Calculated properties

bromellite (BeO), B_{Be}-B_{Be} associate, charge -1, C1 symmetry, atom: the defect's B with the shorter distance to its nearest O, with 3 O and 1 B as neighbours by r2SCAN meta-GGA => ωE (stiffest axis, all other atoms clamped) 976 cm-1, middle principal Einstein frequency of the atom with the rest of the lattice held fixed 783 cm-1, lowest vibrational wavenumber from the single-atom partial Hessian (all other atoms frozen) 677 cm-1
zinc-blende CSi, O_{C}-O_{C} associate, 3C polytype, charge +2, Cs symmetry, atom: the defect's O with the shorter distance to its nearest Si, with 3 Si as neighbours by HSE06 at r2SCAN's lattice => ωE (stiffest axis, all other atoms clamped) 560 cm-1
c-BN, N_{B}, charge -1, Cs symmetry, atom: the defect's N, with 2 N as neighbours by r2SCAN meta-GGA => ωE (stiffest axis, all other atoms clamped) 808 cm-1, middle principal Einstein frequency of the atom with the rest of the lattice held fixed 748 cm-1, lowest vibrational wavenumber from the single-atom partial Hessian (all other atoms frozen) 553 cm-1
sapphire (Al2O3), Si_{Al}-N_{O} associate, charge -2, C1 symmetry, atom: the defect's Si, with 1 N and 2 O as neighbours by r2SCAN meta-GGA => ωE (stiffest axis, all other atoms clamped) 632 cm-1, middle principal Einstein frequency of the atom with the rest of the lattice held fixed 523 cm-1, lowest vibrational wavenumber from the single-atom partial Hessian (all other atoms frozen) 493 cm-1
AsGa, F_{As}, charge 0, C2v symmetry, atom: the defect's F, with 2 Ga as neighbours by PBEsol at r2SCAN's lattice => highest single-atom vibrational wavenumber in a 64-site cell with one k-point and all other atoms frozen 239 cm-1
GaP, O_{P}-N_{P} associate, charge -1, C1 symmetry, atom: the defect's N, with 4 Ga as neighbours by r2SCAN meta-GGA (remark: the cell may be too small) => ωE (stiffest axis, all other atoms clamped) 511 cm-1, middle principal Einstein frequency of the atom with the rest of the lattice held fixed 470 cm-1, lowest vibrational wavenumber from the single-atom partial Hessian (all other atoms frozen) 432 cm-1
Si, Sb_{Si}-S_{Si} associate, charge +1, C3v symmetry, atom: the defect's S, with 3 Si as neighbours by PBEsol at r2SCAN's lattice => highest single-atom vibrational wavenumber in a 64-site cell with one k-point and all other atoms frozen 295 cm-1
AlAs, H_{i}-C_{As} associate, charge -2, C2v symmetry, atom: the defect's H, with 2 Al as neighbours by r2SCAN meta-GGA => ωE (stiffest axis, all other atoms clamped) 1280 cm-1, middle principal Einstein frequency of the atom with the rest of the lattice held fixed 1219 cm-1, lowest vibrational wavenumber from the single-atom partial Hessian (all other atoms frozen) 792 cm-1